Compound	Case	Functional	Remark	Substitution energy of Ir for Si relative to bulk Ir and bulk Si [eV]
Ir_Si in C54-TiSi2(131) (Si/Ti termination, site depth 4.6 Å)	indexed with a < b < c	rev-vdW-DF2	this method missed its lab check on pure metals	1.00